inward diffusion of F at the Ru/Si-terminated CsCl-type RuSi(110) surface, θ_F = 9.6 nm⁻² (7 atoms/cell), least-bound adatom, IS: lowest on-surface minimum, FS: lowest subsurface minimum at depth ≤ 2.15 Å, rest of the adlayer still adsorbed
functional: RPBE + harmonic transition-state theory on rescaled rev-vdW-DF2 geometries and vibrations
remark: not checked against measurements; metastable, as a structure with another adatom moved lies lower; the saddle leads to a state with a displaced host atom
log10 of the rate constant in s⁻¹ (200 °C): -28.3
log10 of the rate constant in s⁻¹ (300 °C): -21.1
log10 of the rate constant in s⁻¹ (400 °C): -16.1

aqueous cleavage of the Si-B bond of SiF3-BH3⁻ (a cluster model of boron-doped silicon) by HF, extra explicit waters: 3, etchant: 1 M, mechanism: associative
functional: LC-ωPBE-D3(BJ)/SMD//B3LYP-D4
remark: this method missed its lab check
Gibbs energy of the reactant complex relative to the separated reactants (25 °C): 35.1 kJ/mol
Gibbs energy of the first intermediate relative to the separated reactants (adduct, 25 °C): 80.9 kJ/mol
Gibbs energy of the second transition state relative to the separated reactants (H transfer, 25 °C): 118.8 kJ/mol
Gibbs energy of the second intermediate relative to the separated reactants (adduct, 25 °C): -7.1 kJ/mol
Gibbs energy of the third transition state relative to the separated reactants (Si-B breaks, 25 °C): 27.6 kJ/mol
Gibbs energy of the product complex relative to the separated reactants (25 °C): -41.0 kJ/mol

outward migration of boron at the Si-terminated (112) face of tetragonal WSi$_2$, 1.2 B/nm², subsurface (≤ 2.15 Å deep) → surface, most stable site of each
functional: rev-vdW-DF2
remark: not checked against measurements
overall barrier (without zero-point energy): 0.81 eV
zero-point correction to the barrier: -0.05 eV
rate prefactor (300 °C): 1.5e+13 s⁻¹

gaseous Sb(NEtMe)2(OH), name: bis(ethylmethylamido)(hydroxo)antimony
functional: ωB97M-V//ωB97X-D3(BJ)
remark: not checked against measurements
vertical ionization energy: 7.83 eV
adiabatic ionization energy: 7.17 eV

α-cristobalite SiO$_2$(101) surface with 4.9 single silanol groups per nm², band of the O-H stretch of weakly hydrogen-bonded OH bonded to Si (the higher in wavenumber of 2 such; 2 modes per cell) at the reacting site before the step O-SiMe3* + Si2Cl6 → O-Si(SiCl3)Cl2* + SiMe3Cl (earlier: SiMe3(NMe2) binds at O-H and loses NMe2 as HNMe2; SiCl3 = trichlorosilyl), cell area 1.6 nm²
functional: PBEsol
remark: not checked against measurements; rough, from few k-points
infrared intensity (per cell, summed over both in-plane directions): 890 km/mol

OH-terminated amorphous InGaZnO$_4$ (6.9 OH nm⁻²), band of the O-H stretch of weakly hydrogen-bonded OH bonded to Ga and W (one mode per cell) at the reacting site before the step O-WF5* + H2O → O-WF4(OH)* + HF (earlier: WF6 binds at O-H and loses F as HF), cell area 1.2 nm²
functional: PBEsol
remark: such values missed their lab check in r2SCAN+rVV10; one small patch, and a learned potential made the glass
harmonic wavenumber: 3516 cm-1

oxygen vacancy near the a-La$_2$O$_3$/a-SiO$_2$ interface, 5.9 Å into the amorphous SiO2 from interface 1, total charge +1, reaction: Si-H-Si → Si-Si + H on a nearby anion
functional: HSE06
remark: one path at one site in one model; the products have a lower arrangement; not checked against measurements
reverse barrier: 1.25 eV
reaction energy (final less initial state): 1.07 eV

one adsorbed Ga atom on an Ni(100) substrate
functional: transition-state theory on r2SCAN+rVV10 with RPBE's prefactor
remark: this method missed its lab check on barriers; the prefactor is assumed, and may be tenfold off
rate per path of exchange with a surface atom (25 °C): 5.4e-07 s⁻¹
rate per path of exchange with a surface atom (100 °C): 0.0034 s⁻¹
rate per path of exchange with a surface atom (250 °C): 74 s⁻¹
rate per path of exchange with a surface atom (400 °C): 19000 s⁻¹

a free-standing (101) film of 8 cation layers cut from polar orthorhombic (Pca21) ZrO2, polar axis c, with 4 H2O taken up on each face and 1 × (H⁺ taken off on the positive face and H⁺ added on the negative face) per 37 Å² cell
functional: one-shot HSE06 on r2SCAN+rVV10 orbitals and geometries
remark: not checked against measurements
energy relative to the bulk monoclinic (P21/c) phase and free H2O at 0 K: -24.7 meV per cation

N1 Zr1 [#225], (110) equi-biaxial tensile straining with free Poisson relaxation perpendicular to the plane
functional: r2SCAN
strain energy (at 0.8% biaxial strain): 2.4 meV/atom
strain energy (at 2% biaxial strain): 14.4 meV/atom
strain energy (at 4% biaxial strain): 55.7 meV/atom
strain energy (at 6% biaxial strain): 122.0 meV/atom
strain energy (at 8% biaxial strain): 210.1 meV/atom

amorphous ternary oxide containing indium and gallium in a mole ratio of 1 to 5, Ga atom (bonded to 4 O; 2.83 Å from the defect) at interstitial H (charge -1; as a hydroxyl; nearest metals Ga at 2.6 Å, Ga at 2.7 Å, Ga at 2.8 Å, Ga at 2.9 Å and Ga at 3.0 Å)
functional: r2SCAN
remark: such values missed their lab check; a learned potential made the glass; metals trap two of the electrons, and in HSE06 such forms are almost never as stable as charge +1; includes a lasting rearrangement of the glass
quadrupole coupling C_Q of ⁷¹Ga: 25.1 MHz
field-gradient asymmetry η: 0.11

adsorbate-free Ir (111) facet, Br atom (bonded to Si) of intact adsorbed SiBr4, adsorbed at an areal density of 0.98/nm²
functional: RPBE ΔSCF on r2SCAN+rVV10 geometries
remark: its lab check passed, but had no case like this; at best metastable, as a reacted form is lower; a charge-transfer final state, so the main line may lie higher
core-level Br 3d5/2 binding energy (from the Fermi level, calibrated to one measured line): 68.78 eV

bare GaAs(110), reaction As(CH3)3(g) → As(CH3)2* + CH3* (dissociative adsorption; As(CH3)2 goes to the As atom and CH3 to the Ga atom) at two bonded surface atoms (bare Ga and bare As), 1.35 nm² surface cell
functional: HSE06-D3(BJ)//r2SCAN+rVV10
remark: not checked against measurements
adsorption energy before reaction (negative if bound): -1.42 eV
reaction energy (from the separated reactants to the product): -1.30 eV

silicon (100) surface (2×1) whose dimers each carry one hydrogen atom and one NH$_2$ group, with all the groups on the same side of the row, C atom (bonded to 3 H and C; one of 2 alike) of intact adsorbed AlMe2(OiPr), adsorbed at an areal density of 0.85/nm²
functional: HSE06 ΔSCF on r2SCAN+rVV10 geometries
remark: its lab check passed, but had no case like this
core-level C 1s binding energy (from the vacuum level of the adsorbate-free surface, calibrated to one measured line): 288.80 eV

amorphous ternary oxide containing gallium and zinc in a mole ratio of 1 to 5, Zn atom (bonded to 4 O; 3.91 Å from the defect) at an O vacancy with one H 2.3 Å away (charge -1; as H on metal; the missing O was bonded to 1 Ga and 3 Zn; the metals nearest to the vacant site are Zn at 1.3 Å, Ga at 1.5 Å, Zn at 2.0 Å, Zn at 2.4 Å and Zn at 3.5 Å)
functional: r2SCAN
remark: such values missed their lab check; a learned potential made the glass; metals trap two of the electrons, and in HSE06 such forms are almost never as stable as charge +1
quadrupole coupling C_Q of ⁶⁷Zn: -14.3 MHz
field-gradient asymmetry η: 0.48

α-Al$_2$O$_3$ (0001) (hydroxylated, bridging OH: 15.3 nm⁻²), C atom (in a molecule with no bond to the surface; bonded to 2 C and S) of intact adsorbed PhSH, adsorbed at an areal density of 0.73/nm²
functional: PBEsol ΔSCF on r2SCAN+rVV10 geometries
remark: not checked against measurements
core-level C 1s binding-energy shift (relative to C bonded to 2 C and S in gaseous PhSH): -1.14 eV

GaN(0001):F (3 F per 4 top Ga), ligand transfer F* + SiHCl(CH3)2 → Cl* + SiHF(CH3)2, which hands Cl to a top Ga atom (originally bonded to 3 N and 3 F), 1.40 nm² surface cell
functional: ωB97M-V//r2SCAN+rVV10
remark: not checked against measurements; the polar slab has an unscreened field
adsorption energy before reaction (negative if bound): -1.37 eV
reaction energy (from the separated reactants to the adsorbed products, before desorption): -1.94 eV
reaction energy (from the separated reactants to the separated products, in the surface's lowest form found): -0.85 eV

the reactant complex of the gas-phase protolysis Ti(CH3O)Br3 + CH3OH → Ti(CH3O)2Br2 + HBr, singlet
functional: ωB97X-D3(BJ)
Ti-Br distance (bond that the reaction breaks): 2.42 Å
Ti-Br Mayer bond order (bond that the reaction breaks): 0.93
H-O distance (bond that the reaction breaks): 0.97 Å
H-O Mayer bond order (bond that the reaction breaks): 0.94
Ti-O distance (bond that the reaction forms): 2.20 Å
Ti-O Mayer bond order (bond that the reaction forms): 0.33

Se-doped 3C-SiC (F-43m) with 6.25% of the C sites substituted (3.0×10²¹ cm⁻³), host at its undoped r2SCAN lattice constants, with an ordered array of neutral impurities
functional: r2SCAN
remark: not checked against measurements
mean linear lattice strain if the cell were freed: 1.389 %
linear lattice strain per dopant density: 4.59 Å³
calculated change in the band gap from the dopants' lattice strain alone: 0.027 eV

polar orthorhombic HfO$_2$ [#29], Ti$_{Hf}$-V$_{O}$, charge +1, spin 1/2, on the O site with 4 Hf at a mean 2.18 Å, about C1 symmetry, nucleus: Ti with 6 O at 1.91 to 2.30 Å, part of the defect and with the most spin
functional: PBEsol on HSE06 geometries
remark: transition-metal guests' couplings missed their lab check; the electron may be partly the host's own; the orbital term is left out, and may be large
axial ⁴⁷Ti hyperfine coupling b (A∥ = a + 2b): 11.4 MHz

an O vacancy with 2 N in place of 2 O beside it near the interface of amorphous HfO2 on amorphous SiO2, 0.3 Å into the amorphous HfO2 from interface 1
functional: HISS
remark: one site in one model; involves a charge at which two N have bonded as N2 or its anion; the defect moves or rebonds away from this site; includes a wider rearrangement of the stack; an unsure charge correction; the same calculation in HSE06 missed its lab check
transition level above valence band of amorphous HfO2 (+4/0): 2.73 eV

an intermediate of the gas-phase oxidative addition Rh(MeCp) + GeH4 → RhH(GeH3)(MeCp), triplet, with both the old and the new bonds
functional: ωB97X-D3(BJ)
entropy at 298 K and 1 bar relative to the separated reactants: -133.8 J/(mol K)
total Hirshfeld charge on the first reactant's atoms: 0.11 e
net spin population on the first reactant's atoms: 1.86

Ge(111) with a monolayer of H (one on each outermost Ge atom), etch step (*Ge)2Ge(OH)2 + HF(g) → (*Ge)GeF(OH)2 + *GeH (HF breaking the Ge-Ge back bond; once the site has reacted with 1 H2O), 1.25 nm² surface cell
functional: r2SCAN+rVV10
Ge-F distance at the transition state (a bond that the reaction forms): 2.04 Å
Ge-H distance at the transition state (a bond that the reaction forms): 1.80 Å
F-H distance at the transition state (a bond that the reaction breaks): 1.15 Å
Ge-Ge distance at the transition state (a bond that the reaction breaks): 3.15 Å
lower bound on the transition state's imaginary frequency: 660 cm-1

gaseous tetrahydrofuran (THF), C atom (bonded to 2 H and 2 C; one of 2 alike), free molecule
functional: CCSD(T) with a fixed core hole on r2SCAN+rVV10 geometries
core-level C 1s binding-energy shift (relative to C bonded to 4 H in gaseous CH4): -0.05 eV

the gas-phase ligand exchange Ni(tmeda)Cl2 + SiH(CH3)3 → NiH(tmeda)Cl + SiCl(CH3)3, tmeda: tetramethylethylenediamine
functional: transition-state theory with Eckart tunneling on ωB97M-V//ωB97X-D3(BJ)
remark: not checked against measurements
log10 of the reaction probability per collision (100 °C, high-pressure limit): -18.3
log10 of the reaction probability per collision (200 °C, high-pressure limit): -15.9
log10 of the reaction probability per collision (300 °C, high-pressure limit): -14.3
log10 of the reaction probability per collision (400 °C, high-pressure limit): -13.1

O4 Si1 Zr1 [#141], N$_{O}$, charge +3, spin 1, about C1 symmetry, nucleus: O with 1 N at 1.29 Å, 1 Si at 1.77 Å and 1 Zr at 2.71 Å, 1.29 Å from the atom with the most spin
functional: HSE06
remark: this charge is never the stable one; a lower, rearranged state exists
net p spin on the atom (in its PAW sphere): 0.219 electrons

dissociation of adsorbed AlCl2F into AlClF* and Cl* on Al-terminated Ni2Al3(10-11)
functional: harmonic transition-state theory on optB88-vdW//rev-vdW-DF2
remark: the same calculation in rev-vdW-DF2 missed its lab check on barriers
log10 of the forward rate constant in s⁻¹ (200 °C): 7.8
log10 of the forward rate constant in s⁻¹ (300 °C): 8.7
log10 of the forward rate constant in s⁻¹ (400 °C): 9.4
log10 of the backward rate constant in s⁻¹ (300 °C, per site at unit coverages): 9.7
log10 of the reaction probability per collision from the gas (300 °C): 0.0

amorphous ternary oxide containing gallium and zinc in a mole ratio of 5 to 1, O atom (bonded to 3 Ga; 3.73 Å from the defect) at interstitial H (charge +1; as a hydroxyl; nearest metals Ga at 2.4 Å, Zn at 2.5 Å, Zn at 2.5 Å, Ga at 2.6 Å and Ga at 2.8 Å)
functional: r2SCAN
remark: not checked against measurements; a learned potential made the glass; without the cell's charged background, about 0.2 eV higher per unit of positive charge; with the core hole its sign may differ
initial-state O 1s binding-energy shift (relative to its element's mean in the defect-free film): -0.21 eV
initial-state O 1s binding-energy shift (relative to the same atom without the defect): 0.18 eV

initially bare TiN(100), then modified (N replaced by 3 F: 1.4 per nm²), recoil ejection of TiF from the surface, kick along the outward normal to the group TiF as a whole, which has 4 Ti-N and 1 Ti-F bonds to the surface and whose Ti lies 1.79 Å below the highest atom, 0.71 nm² cell at 0 K
functional: RPBE on r2SCAN geometries
remark: not checked against measurements
frozen-atom removal energy (to take neutral TiF far away with every atom frozen): 6.38 eV

CH$_3$N(CH$_3$)CH$_2$C(CH$_3$)O adsorbed on the Al-terminated NiAl(100) surface
functional: detailed balance with unit sticking on RPBE//rev-vdW-DF2
remark: the same calculation in rev-vdW-DF2 missed its lab check on binding energies
log10 of the desorption rate constant in s⁻¹ (200 °C): 1.8
log10 of the desorption rate constant in s⁻¹ (300 °C): 5.0
log10 of the desorption rate constant in s⁻¹ (400 °C): 7.3

Hf1 O4 Zr1 [#7], N$_{O}$-Y$_{Zr}$, polar orthorhombic phase, Hf and Zr in alternate (001) planes, charge +1, spin 1/2, on the O site with 2 Hf and 1 Zr at a mean 2.11 Å, about C1 symmetry, nucleus: Hf with 6 O at 2.07 to 2.29 Å and 1 N at 2.23 Å, 2.23 Å from the atom with the most spin
functional: r2SCAN on HSE06 geometries
remark: the isotropic part lacks core polarization
isotropic ¹⁷⁷Hf hyperfine coupling a: 4.54 MHz
axial ¹⁷⁷Hf hyperfine coupling b (A∥ = a + 2b): 4.04 MHz

the aqueous cleavage of the Si-O bond of Si(OH)2F-OSi(OH)3 (a cluster model of SiO2) by water, 2 further explicit waters, in pure water, associative path
functional: ωB97M-V/C-PCM//B3LYP-D4
remark: this method missed its lab check
Gibbs energy of the reactant complex relative to the separated reactants (25 °C): 2.1 kJ/mol
Gibbs energy of the first transition state relative to the separated reactants (Si-O forms, 25 °C): 31.0 kJ/mol
Gibbs energy of the first intermediate relative to the separated reactants (adduct, 25 °C): 33.7 kJ/mol
Gibbs energy of the second intermediate relative to the separated reactants (adduct, 25 °C): 61.6 kJ/mol
Gibbs energy of the third intermediate relative to the separated reactants (adduct, 25 °C): 47.0 kJ/mol
Gibbs energy of the fourth transition state relative to the separated reactants (Si-O breaks, 25 °C): 48.6 kJ/mol